Relaxed structures from a DFT study of an O vacancy near the interface of orthorhombic Hf0.5Zr0.5O2(100) on amorphous Al2O3

They can include metastable forms and reference structures, such as a clean host or a free molecule. Learned potentials proposed many of the starting structures, and made any amorphous part.

A periodic cell (Al54Hf25O180Zr25), relaxed in HSE06:
284
Lattice="11.3069 0 0 0.0483 11.343 0 0 0 24.4208" pbc="T T T"
O 3.571 8.182 0.103
O 4.524 10.751 0.087
O 6.287 1.504 0.154
O 1.418 3.408 0.159
O 4.777 4.558 0.169
O 8.607 6.163 0.161
O 8.992 2.181 0.442
O 7.56 9.065 0.402
O 10.108 10.127 0.409
O 11.133 6.487 0.514
O 1.85 11.007 0.505
Zr 6.514 10.95 0.921
Zr 4.181 6.416 1.009
Zr 1.938 1.655 1.119
Zr 8.863 4.288 1.129
Zr 11.132 8.346 1.233
Hf 1.093 5.093 1.397
Hf 5.587 2.989 1.456
Hf 7.582 7.324 1.469
Hf 3.287 9.755 1.467
Hf 9.913 0.664 1.565
O 3.799 1.862 1.784
O 10.651 4.073 2.05
O 5.972 6.24 2.075
O 1.56 8.651 2.073
O 8.192 11.108 2.059
O 9.499 7.975 2.437
O 0.458 1.183 2.491
O 7.337 3.443 2.511
O 2.821 5.699 2.479
O 5.138 10.232 2.471
O 3.884 8.041 2.725
O 6.04 1.295 2.776
O 1.645 3.46 2.779
O 8.379 5.722 2.775
O 10.59 10.342 2.881
O 4.907 4.027 3.143
O 0.404 6.447 3.082
O 2.682 10.979 3.106
O 9.441 1.85 3.21
O 7.147 8.573 3.156
Zr 4.37 0.658 3.745
Zr 8.841 9.701 3.73
Zr 11.177 2.94 3.773
Zr 6.613 5.164 3.8
Zr 2.138 7.459 3.77
Hf 7.595 1.851 4.064
Hf 3.111 4.124 4.085
Hf 9.9 6.412 4.062
Hf 5.358 8.682 4.085
Hf 0.841 10.93 4.102
O 3.233 2.071 4.622
O 5.466 6.625 4.637
O 10.053 4.389 4.66
O 0.992 8.897 4.655
O 7.771 11.147 4.671
O 0.184 1.319 5.117
O 6.968 3.572 5.124
O 2.448 5.854 5.091
O 9.249 8.138 5.1
O 4.723 10.419 5.122
O 5.849 1.317 5.408
O 1.354 3.579 5.404
O 8.121 5.866 5.361
O 3.595 8.147 5.38
O 10.412 10.4 5.444
O 8.877 2.069 5.823
O 4.384 4.328 5.813
O 11.166 6.613 5.798
O 6.639 8.879 5.818
O 2.14 11.132 5.824
Zr 1.975 1.821 6.403
Zr 8.764 4.117 6.389
Zr 4.253 6.384 6.386
Zr 11.036 8.657 6.404
Zr 6.534 10.921 6.41
Hf 10.001 0.647 6.722
Hf 5.512 2.9 6.732
Hf 0.978 5.171 6.71
Hf 7.79 7.446 6.709
Hf 3.284 9.718 6.743
O 6.098 6.29 7.235
O 3.799 1.76 7.315
O 10.595 4.019 7.301
O 1.558 8.628 7.306
O 8.337 10.863 7.333
O 0.477 1.143 7.718
O 7.274 3.442 7.721
O 2.747 5.705 7.672
O 9.551 7.978 7.763
O 5.066 10.231 7.803
O 8.469 5.696 7.98
O 3.92 7.979 8.002
O 10.666 10.229 8.034
O 6.156 1.177 8.057
O 1.63 3.42 8.057
O 0.404 6.317 8.446
O 9.427 1.798 8.483
O 4.92 4.013 8.481
O 7.193 8.541 8.456
O 2.712 10.841 8.498
Zr 11.132 2.885 9.043
Zr 6.65 5.174 8.997
Zr 2.148 7.393 9
Zr 4.409 0.597 9.057
Zr 8.871 9.726 9.082
Hf 0.85 10.821 9.295
Hf 7.632 1.85 9.418
Hf 3.128 4.001 9.37
Hf 9.907 6.4 9.352
Hf 5.407 8.584 9.406
O 5.407 6.547 9.826
O 0.961 8.818 9.924
O 3.221 1.978 9.963
O 10.105 4.379 10.011
O 7.733 11.176 9.991
O 2.495 5.739 10.218
O 0.224 1.204 10.281
O 7.074 3.601 10.309
O 9.317 8.123 10.412
O 8.089 5.89 10.542
O 4.759 10.343 10.513
O 10.328 10.442 10.632
O 5.756 1.36 10.741
O 1.326 3.49 10.729
O 3.548 8.066 10.665
O 6.792 8.901 11.016
O 8.905 2.024 11.172
O 4.386 4.232 11.242
O 11.142 6.617 11.176
O 2.125 10.93 11.2
Zr 1.87 1.562 11.532
Zr 4.106 6.276 11.634
Zr 11.072 8.757 11.643
Zr 8.624 4.156 11.651
Zr 6.52 10.863 11.71
Hf 0.781 5.045 11.903
Hf 7.876 7.413 11.957
Hf 3.394 9.537 12.12
Hf 10.003 0.604 12.183
Hf 5.302 2.717 12.26
O 5.905 6.834 12.34
O 10.44 4.116 12.672
O 2.351 5.913 12.725
O 8.442 10.679 12.712
O 3.393 1.969 12.789
O 1.507 8.527 12.79
O 0.375 1.641 12.927
O 7.092 3.369 12.969
O 8.309 5.696 13.098
O 9.671 8.077 13.108
O 11.121 10.345 13.109
O 6.093 0.901 13.236
O 5.201 9.781 13.187
O 3.813 7.689 13.431
O 7.385 8.245 13.828
O 9.415 1.955 13.92
O 1.346 3.868 13.925
Al 5.625 7.793 13.888
O 2.866 10.42 13.912
Al 10.95 2.967 13.96
Al 2.104 7.147 14.044
Al 8.662 9.498 14.075
Al 2.86 2.89 14.216
O 4.391 3.776 14.168
Al 1.195 9.896 14.196
Al 7.901 2.703 14.373
O 0.296 6.355 14.455
Al 7.672 5.706 14.742
Al 10.162 7.341 14.711
O 5.922 6.06 14.794
Al 6.376 0.315 14.865
Al 4.198 9.92 15.025
Al 4.461 5.164 15.214
O 1.567 8.404 15.289
O 7.757 10.533 15.255
O 8.086 4.112 15.435
Al 0.936 4.955 15.412
O 2.742 5.803 15.366
O 10.018 9.033 15.38
O 6.977 1.799 15.522
O 5.258 8.497 15.494
O 2.292 2.09 15.57
O 10.786 3.847 15.608
O 0.763 10.949 15.638
O 8.909 6.585 15.715
O 5.043 11.292 15.828
Al 1.621 0.879 16.527
O 3.214 9.906 16.541
Al 10.988 9.944 16.575
Al 9.356 3.932 16.694
Al 8.182 10.27 16.944
O 4.43 4.889 16.969
Al 6.101 8.109 17.003
Al 2.169 8.622 16.957
Al 7.303 1.958 17.224
O 1.129 5.243 17.228
O 9.049 2.283 17.34
O 7.836 8.592 17.308
O 6.647 6.425 17.437
O 9.778 10.861 17.417
Al 2.893 5.658 17.482
Al 4.312 10.954 17.513
Al 8.547 6.85 17.605
O 7.248 0.245 17.743
O 0.42 1.328 17.768
O 3.057 7.375 17.782
O 0.668 9.144 17.811
O 2.777 0.629 17.862
Al 5.918 4.842 17.937
O 5.324 9.366 17.934
O 6.418 3.192 17.958
O 8.972 5.069 17.994
Al 10.063 1.114 18.298
O 10.267 7.153 18.278
Al 0.169 5.859 18.601
O 5.032 0.168 19.068
Al 1.609 1.092 19.17
O 3.073 5.343 19.299
Al 11.28 8.329 19.32
Al 6.905 0.037 19.465
O 1.167 7.01 19.487
Al 4.992 9.22 19.631
O 1.658 2.858 19.724
O 5.803 4.905 19.706
O 10.208 2.147 19.789
O 10.814 4.768 19.811
O 7.885 6.769 19.848
Al 3.014 7.254 19.762
O 3.199 9.209 19.847
O 8.854 0.18 19.91
O 4.947 7.469 19.899
Al 8.995 5.158 20.003
O 0.501 11.18 19.97
Al 3.055 3.867 20.224
O 9.755 8.871 20.212
O 6.854 1.575 20.3
O 4.432 2.778 20.29
O 8.094 3.698 20.317
Al 0.082 3.235 20.418
Al 6.268 3.294 20.398
Al 6.212 6.414 20.424
O 6.493 9.928 20.364
O 2.71 0.555 20.513
Al 4.397 1.027 20.455
Al 8.617 1.982 20.618
Al 2.022 10.249 20.737
Al 10.255 10.563 20.683
O 0.766 8.964 20.963
Al 8.812 7.679 21.245
O 9.268 5.983 21.639
O 2.955 7.198 21.783
O 4.982 0.22 21.938
O 2.53 4.302 21.919
O 0.245 2.794 22.125
Al 6.306 10.195 22.111
O 6.241 3.284 22.241
O 6.148 6.121 22.193
O 7.604 8.549 22.248
O 8.813 2.037 22.374
O 0.433 6.375 22.445
Al 0.231 8.136 22.411
O 2.721 10.126 22.422
O 10.287 10.581 22.43
O 5.197 8.852 22.531
Al 2.095 5.905 22.626
Al 3.491 8.566 22.797
Al 1.823 2.987 22.913
O 9.837 8.028 22.934
Al 3.648 0.122 23.122
Al 6.333 7.624 23.249
Al 6.013 4.695 23.282
Al 10.055 6.02 23.316
O 7.459 10.91 23.265
O 2.782 1.619 23.383
Al 7.393 2.337 23.433
Al 10.226 2.494 23.413
Al 8.825 9.615 23.462
O 10.048 4.248 23.79
O 0.808 8.953 23.826
Al 0.26 10.702 23.822
O 11.188 1.127 24.233
O 2.433 5.825 24.342
O 7.151 3.892 24.396

A periodic cell (Al54Hf25O180Zr25, charge -1, net moment 1 μB), relaxed in HSE06:
284
Lattice="11.3069 0 0 0.0483 11.343 0 0 0 24.4208" pbc="T T T"
O 7.089 3.859 0.012
O 8.571 6.15 0.114
O 3.421 8.234 0.083
O 4.548 10.74 0.065
O 6.372 1.394 0.196
O 1.379 3.434 0.176
O 4.658 4.352 0.261
O 7.712 9.114 0.391
O 10.159 10.197 0.43
O 8.995 2.176 0.456
O 11.065 6.493 0.508
O 1.912 11.025 0.461
Zr 6.52 10.836 0.947
Zr 4.228 6.465 1
Zr 1.929 1.7 1.135
Zr 8.836 4.293 1.134
Zr 11.133 8.327 1.275
Hf 1.094 5.124 1.393
Hf 7.537 7.338 1.389
Hf 5.587 2.932 1.489
Hf 3.314 9.742 1.468
Hf 9.922 0.683 1.597
O 3.796 1.797 1.809
O 6.011 6.136 2.031
O 10.634 4.077 2.056
O 1.554 8.687 2.093
O 8.194 11.12 2.078
O 9.484 7.992 2.447
O 0.47 1.173 2.504
O 7.359 3.424 2.541
O 2.781 5.703 2.515
O 5.146 10.246 2.484
O 8.385 5.737 2.748
O 3.879 8.053 2.74
O 6.033 1.291 2.845
O 1.647 3.443 2.766
O 10.582 10.349 2.906
O 0.376 6.507 3.054
O 7.129 8.573 3.118
O 2.679 10.958 3.128
O 9.451 1.847 3.244
O 4.912 3.988 3.175
Zr 8.827 9.697 3.72
Zr 4.35 0.659 3.766
Zr 11.175 2.95 3.776
Zr 6.618 5.158 3.776
Zr 2.144 7.458 3.766
Hf 9.878 6.427 4.05
Hf 7.593 1.852 4.087
Hf 3.106 4.143 4.074
Hf 5.358 8.678 4.086
Hf 0.847 10.924 4.115
O 3.22 2.079 4.634
O 5.457 6.618 4.619
O 10.049 4.398 4.661
O 0.995 8.897 4.676
O 7.772 11.141 4.691
O 0.189 1.323 5.127
O 6.966 3.576 5.143
O 2.438 5.864 5.108
O 9.243 8.145 5.104
O 4.726 10.414 5.136
O 5.852 1.315 5.444
O 1.345 3.592 5.398
O 8.118 5.874 5.354
O 3.6 8.145 5.389
O 10.42 10.401 5.465
O 8.88 2.073 5.844
O 4.37 4.33 5.827
O 11.158 6.615 5.796
O 6.643 8.871 5.814
O 2.148 11.139 5.839
Zr 1.976 1.834 6.401
Zr 8.764 4.123 6.387
Zr 4.256 6.381 6.385
Zr 11.042 8.656 6.406
Zr 6.539 10.919 6.419
Hf 10.008 0.648 6.729
Hf 5.513 2.907 6.739
Hf 0.978 5.181 6.709
Hf 7.796 7.446 6.71
Hf 3.29 9.719 6.748
O 6.103 6.289 7.234
O 3.799 1.764 7.326
O 10.597 4.022 7.304
O 1.561 8.631 7.319
O 8.341 10.866 7.348
O 0.482 1.145 7.727
O 7.279 3.446 7.735
O 2.751 5.709 7.682
O 9.553 7.979 7.77
O 5.071 10.23 7.812
O 8.473 5.7 7.98
O 3.925 7.98 8.01
O 10.669 10.229 8.048
O 6.158 1.181 8.075
O 1.633 3.425 8.055
O 0.407 6.323 8.45
O 9.433 1.797 8.496
O 4.925 4.02 8.491
O 7.195 8.544 8.457
O 2.718 10.838 8.509
Zr 11.134 2.887 9.044
Zr 6.656 5.176 9.001
Zr 2.155 7.397 9.005
Zr 4.411 0.6 9.063
Zr 8.874 9.728 9.09
Hf 0.855 10.821 9.302
Hf 7.637 1.853 9.427
Hf 3.129 4.008 9.369
Hf 9.911 6.403 9.356
Hf 5.412 8.589 9.412
O 5.412 6.549 9.829
O 0.968 8.82 9.936
O 3.227 1.986 9.966
O 10.104 4.381 10.009
O 7.742 11.18 10.003
O 2.497 5.742 10.225
O 0.232 1.205 10.286
O 7.072 3.604 10.321
O 9.324 8.124 10.42
O 8.093 5.894 10.545
O 4.768 10.345 10.52
O 10.334 10.441 10.639
O 1.329 3.494 10.727
O 3.555 8.07 10.671
O 5.761 1.359 10.754
O 6.802 8.904 11.018
O 8.911 2.027 11.179
O 11.146 6.616 11.181
O 2.137 10.936 11.207
O 4.391 4.237 11.25
Zr 1.879 1.565 11.533
Zr 4.116 6.281 11.639
Zr 8.629 4.162 11.659
Zr 11.076 8.755 11.654
Zr 6.526 10.863 11.724
Hf 0.796 5.048 11.906
Hf 7.886 7.416 11.968
Hf 3.406 9.541 12.129
Hf 10.008 0.603 12.187
Hf 5.316 2.723 12.261
O 5.912 6.84 12.343
O 10.449 4.116 12.669
O 2.362 5.928 12.725
O 8.453 10.675 12.722
O 3.408 1.97 12.787
O 1.517 8.53 12.796
O 0.386 1.636 12.927
O 7.104 3.368 12.971
O 8.307 5.697 13.103
O 9.681 8.072 13.12
O 11.132 10.346 13.11
O 6.118 0.907 13.25
O 5.207 9.798 13.19
O 3.826 7.699 13.441
O 7.387 8.257 13.827
O 9.425 1.947 13.915
Al 10.965 2.964 13.949
O 1.365 3.877 13.894
Al 5.637 7.776 13.907
O 2.876 10.422 13.922
Al 2.119 7.149 14.054
Al 8.671 9.497 14.091
Al 2.875 2.9 14.205
O 4.411 3.772 14.178
Al 1.204 9.895 14.201
Al 7.908 2.69 14.373
O 0.309 6.354 14.465
Al 10.169 7.336 14.737
Al 7.69 5.703 14.765
O 5.933 6.052 14.785
Al 6.389 0.318 14.882
Al 4.21 9.919 15.036
Al 4.485 5.153 15.238
O 1.58 8.406 15.293
O 7.769 10.534 15.272
O 8.123 4.1 15.419
Al 0.963 4.947 15.407
O 2.763 5.796 15.359
O 10.033 9.039 15.38
O 6.983 1.804 15.537
O 5.276 8.502 15.506
O 2.284 2.111 15.556
O 10.825 3.82 15.589
O 0.769 10.955 15.634
O 8.911 6.591 15.723
O 5.051 11.294 15.836
Al 1.615 0.899 16.511
O 3.232 9.902 16.551
Al 10.996 9.948 16.577
Al 9.396 3.895 16.667
O 4.444 4.894 16.994
Al 6.116 8.115 17.023
Al 2.179 8.624 16.964
Al 8.189 10.271 16.968
Al 7.304 1.971 17.246
O 1.153 5.226 17.221
O 9.059 2.261 17.331
O 7.84 8.6 17.34
O 6.65 6.42 17.398
O 9.79 10.86 17.427
Al 2.907 5.658 17.495
Al 4.316 10.964 17.526
O 0.417 1.365 17.745
Al 8.535 6.821 17.71
O 7.254 0.25 17.757
O 2.768 0.638 17.838
O 3.06 7.376 17.784
O 0.686 9.161 17.809
O 6.432 3.222 17.964
Al 5.928 4.877 17.999
O 9.071 5.018 17.961
O 5.333 9.377 17.965
O 10.31 7.157 18.216
Al 10.072 1.108 18.307
Al 0.172 5.848 18.577
O 5.027 0.242 19.051
Al 1.603 1.114 19.143
O 3.082 5.351 19.304
Al 11.269 8.319 19.286
Al 6.874 0.041 19.475
O 1.162 7.008 19.48
O 8.028 6.66 19.632
O 1.665 2.866 19.726
Al 4.983 9.157 19.653
O 10.211 2.131 19.801
O 10.85 4.756 19.808
O 5.918 4.955 19.761
Al 3.012 7.239 19.78
O 8.848 0.163 19.927
O 4.943 7.424 19.898
O 3.192 9.212 19.862
O 0.487 11.198 19.917
Al 9.026 5.092 19.953
O 9.72 8.864 20.162
O 6.846 1.572 20.31
O 4.428 2.829 20.319
Al 3.039 3.899 20.251
Al 4.366 1.073 20.445
Al 0.087 3.222 20.424
Al 6.29 3.314 20.443
O 8.124 3.655 20.351
O 6.422 9.96 20.411
O 2.691 0.568 20.478
Al 8.617 1.937 20.644
Al 6.283 6.49 20.589
Al 1.992 10.27 20.704
Al 10.27 10.544 20.669
O 0.7 9.004 20.933
Al 8.768 7.594 21.127
O 9.266 5.929 21.604
O 7.145 7.731 21.738
O 2.863 7.242 21.76
O 2.452 4.358 21.919
O 4.869 0.289 21.971
O 0.235 2.791 22.134
Al 6.092 10.284 22.115
O 5.678 5.853 22.231
O 6.237 3.15 22.284
O 8.818 1.978 22.405
Al 0.07 8.212 22.374
O 2.612 10.176 22.423
O 10.37 10.652 22.429
O 0.325 6.46 22.451
O 5.091 8.873 22.52
Al 2.008 5.974 22.632
O 9.597 8.195 22.759
Al 3.374 8.598 22.795
Al 1.798 3.041 22.933
Al 6.053 7.407 23.136
O 7.476 10.727 23.068
Al 3.548 0.141 23.186
Al 5.799 4.505 23.329
Al 9.996 5.949 23.286
O 2.759 1.678 23.405
Al 10.231 2.471 23.424
Al 7.415 2.315 23.479
Al 8.945 9.761 23.518
O 10.019 4.219 23.786
O 0.699 8.932 23.82
Al 0.333 10.732 23.834
O 11.22 1.152 24.27
O 2.352 5.854 24.335

A periodic cell (Al54Hf25O180Zr25, charge -1, net moment 1 μB), relaxed in HSE06:
284
Lattice="11.3069 0 0 0.0483 11.343 0 0 0 24.4208" pbc="T T T"
O 3.482 8.23 0.084
O 4.549 10.751 0.08
O 6.322 1.499 0.171
O 1.42 3.399 0.166
O 4.744 4.423 0.205
O 8.605 6.186 0.158
O 9.006 2.195 0.448
O 7.628 9.101 0.439
O 10.124 10.144 0.415
O 11.127 6.496 0.515
O 1.87 11.01 0.494
Zr 6.529 10.936 0.919
Zr 4.271 6.448 0.952
Zr 1.949 1.653 1.124
Zr 8.868 4.308 1.134
Zr 11.138 8.348 1.241
Hf 1.129 5.105 1.391
Hf 5.59 2.985 1.463
Hf 7.567 7.337 1.462
Hf 3.309 9.744 1.46
Hf 9.921 0.671 1.567
O 3.811 1.829 1.802
O 10.662 4.076 2.051
O 6.027 6.145 2.057
O 1.556 8.673 2.089
O 8.201 11.125 2.081
O 0.465 1.181 2.487
O 7.359 3.438 2.522
O 2.812 5.697 2.503
O 9.508 7.988 2.453
O 5.151 10.242 2.48
O 3.888 8.06 2.736
O 6.054 1.287 2.797
O 1.661 3.442 2.772
O 8.405 5.728 2.777
O 10.596 10.349 2.888
O 0.403 6.464 3.079
O 2.686 10.981 3.115
O 9.456 1.849 3.222
O 4.921 3.993 3.179
O 7.151 8.562 3.168
Zr 4.372 0.666 3.739
Zr 8.847 9.704 3.724
Zr 11.185 2.946 3.761
Zr 6.627 5.158 3.792
Zr 2.155 7.449 3.75
Hf 7.603 1.85 4.06
Hf 3.114 4.141 4.069
Hf 9.906 6.421 4.057
Hf 5.356 8.688 4.08
Hf 0.855 10.923 4.098
O 3.233 2.074 4.632
O 5.464 6.622 4.628
O 10.06 4.391 4.665
O 0.999 8.894 4.667
O 7.778 11.143 4.686
O 0.197 1.317 5.116
O 6.981 3.567 5.134
O 2.45 5.861 5.109
O 9.253 8.143 5.109
O 4.726 10.422 5.132
O 5.855 1.318 5.417
O 1.354 3.587 5.399
O 8.126 5.869 5.365
O 3.604 8.148 5.386
O 10.415 10.4 5.447
O 8.888 2.069 5.831
O 4.384 4.332 5.825
O 11.166 6.613 5.809
O 6.638 8.876 5.829
O 2.144 11.131 5.836
Zr 1.983 1.827 6.388
Zr 8.773 4.117 6.381
Zr 4.261 6.384 6.378
Zr 11.048 8.658 6.396
Zr 6.54 10.921 6.406
Hf 10.012 0.647 6.716
Hf 5.519 2.903 6.725
Hf 0.989 5.175 6.705
Hf 7.799 7.447 6.705
Hf 3.294 9.718 6.74
O 6.106 6.29 7.237
O 3.805 1.76 7.321
O 10.603 4.021 7.307
O 1.566 8.628 7.316
O 8.345 10.864 7.341
O 0.484 1.146 7.721
O 7.281 3.443 7.726
O 2.757 5.705 7.683
O 9.557 7.98 7.769
O 5.073 10.23 7.812
O 8.476 5.697 7.982
O 3.927 7.979 8.006
O 10.675 10.228 8.035
O 6.163 1.177 8.059
O 1.639 3.421 8.052
O 9.435 1.798 8.488
O 4.928 4.012 8.488
O 0.411 6.317 8.453
O 7.199 8.539 8.464
O 2.72 10.839 8.505
Zr 11.138 2.886 9.035
Zr 6.654 5.176 8.992
Zr 2.154 7.395 8.998
Zr 4.413 0.602 9.05
Zr 8.879 9.728 9.075
Hf 9.91 6.404 9.347
Hf 0.856 10.822 9.291
Hf 7.637 1.853 9.411
Hf 3.132 4.008 9.361
Hf 5.411 8.587 9.403
O 5.41 6.548 9.829
O 0.965 8.82 9.929
O 3.227 1.984 9.965
O 10.111 4.381 10.015
O 7.738 11.178 9.994
O 2.497 5.74 10.223
O 0.227 1.202 10.284
O 7.079 3.602 10.31
O 9.319 8.124 10.415
O 8.092 5.891 10.543
O 4.763 10.345 10.52
O 10.329 10.442 10.631
O 5.76 1.363 10.737
O 1.328 3.491 10.722
O 3.55 8.068 10.668
O 6.792 8.902 11.023
O 8.909 2.026 11.174
O 4.39 4.234 11.246
O 11.143 6.62 11.179
O 2.131 10.931 11.205
Zr 1.876 1.564 11.526
Zr 8.628 4.157 11.646
Zr 4.107 6.277 11.634
Zr 11.072 8.757 11.64
Zr 6.525 10.864 11.703
Hf 0.783 5.046 11.895
Hf 7.878 7.413 11.956
Hf 3.399 9.539 12.121
Hf 10.01 0.606 12.176
Hf 5.304 2.716 12.253
O 5.906 6.834 12.344
O 10.444 4.118 12.671
O 2.348 5.917 12.723
O 8.445 10.682 12.715
O 3.395 1.97 12.79
O 1.508 8.528 12.792
O 0.381 1.643 12.924
O 7.093 3.365 12.966
O 8.308 5.694 13.098
O 9.67 8.077 13.108
O 11.123 10.345 13.108
O 6.085 0.896 13.229
O 5.204 9.777 13.198
O 3.813 7.688 13.434
O 7.386 8.243 13.829
O 9.424 1.953 13.915
O 1.347 3.872 13.922
Al 5.626 7.795 13.89
O 2.867 10.42 13.915
Al 10.955 2.968 13.957
Al 2.102 7.148 14.044
Al 8.662 9.496 14.074
Al 2.858 2.891 14.213
O 4.387 3.778 14.171
Al 1.195 9.895 14.195
Al 7.909 2.698 14.365
O 0.289 6.358 14.459
Al 7.67 5.699 14.743
Al 10.152 7.338 14.714
O 5.92 6.055 14.794
Al 6.372 0.303 14.855
Al 4.196 9.916 15.029
Al 4.452 5.168 15.213
O 1.566 8.405 15.29
O 7.751 10.521 15.257
O 8.094 4.105 15.428
Al 0.933 4.957 15.41
O 2.733 5.807 15.36
O 10.014 9.031 15.379
O 6.994 1.779 15.505
O 5.254 8.492 15.5
O 2.279 2.091 15.564
O 10.787 3.842 15.606
O 0.758 10.949 15.635
O 8.899 6.585 15.717
O 5.042 11.29 15.828
Al 1.608 0.883 16.524
O 3.212 9.906 16.544
Al 10.982 9.944 16.573
Al 9.356 3.921 16.696
Al 8.176 10.262 16.948
O 4.413 4.89 16.966
Al 6.09 8.107 17.013
Al 2.163 8.624 16.961
Al 7.309 1.944 17.208
O 1.12 5.244 17.226
O 9.052 2.271 17.342
O 7.825 8.586 17.315
O 6.635 6.418 17.436
O 9.771 10.854 17.417
Al 2.883 5.659 17.489
Al 4.307 10.958 17.517
Al 8.533 6.843 17.622
O 7.244 0.239 17.742
O 0.407 1.329 17.765
O 3.05 7.376 17.781
O 0.661 9.147 17.809
O 2.767 0.633 17.853
O 6.415 3.191 17.89
Al 5.909 4.827 17.921
O 5.316 9.369 17.942
O 8.982 5.063 17.991
Al 10.053 1.101 18.321
O 10.257 7.158 18.271
Al 0.153 5.86 18.596
O 5.028 0.192 19.06
Al 1.599 1.099 19.163
O 3.062 5.343 19.299
Al 11.262 8.331 19.318
Al 6.889 0.047 19.465
O 1.153 7.014 19.475
Al 4.986 9.204 19.64
O 1.653 2.863 19.716
O 5.797 4.881 19.685
O 10.204 2.163 19.795
O 10.81 4.775 19.818
O 7.888 6.762 19.822
Al 2.998 7.252 19.769
O 3.193 9.21 19.842
O 8.86 0.194 19.897
O 4.943 7.453 19.884
Al 8.993 5.16 20.015
O 0.486 11.189 19.957
Al 3.047 3.869 20.229
O 9.732 8.875 20.211
O 6.854 1.586 20.298
O 4.423 2.778 20.306
O 8.082 3.706 20.328
Al 0.083 3.243 20.428
Al 6.257 3.299 20.446
Al 6.213 6.395 20.396
O 6.488 9.929 20.355
O 2.699 0.557 20.497
Al 4.386 1.024 20.46
Al 8.614 1.992 20.626
Al 2.012 10.255 20.728
Al 10.251 10.562 20.687
O 0.745 8.976 20.949
Al 8.787 7.683 21.257
O 9.258 5.991 21.639
O 2.915 7.207 21.75
O 4.971 0.201 21.93
O 2.519 4.31 21.914
O 0.252 2.8 22.13
O 6.172 6.072 22.145
Al 6.296 10.158 22.112
O 6.221 3.278 22.267
O 7.549 8.515 22.256
O 8.812 2.049 22.381
O 0.416 6.388 22.435
Al 0.213 8.146 22.403
O 2.696 10.139 22.41
O 10.289 10.594 22.43
O 5.149 8.832 22.488
Al 2.084 5.916 22.63
Al 3.445 8.563 22.791
Al 1.832 2.995 22.923
O 9.815 8.048 22.915
Al 3.644 0.114 23.129
Al 6.24 7.559 23.215
O 7.452 10.89 23.247
Al 5.951 4.698 23.316
Al 10.049 6.028 23.321
O 2.792 1.623 23.376
Al 7.398 2.365 23.45
Al 10.232 2.504 23.422
Al 8.821 9.616 23.48
O 10.049 4.26 23.787
O 0.79 8.956 23.818
Al 0.269 10.709 23.822
O 11.196 1.132 24.231
O 2.401 5.827 24.333
O 7.161 3.918 24.398
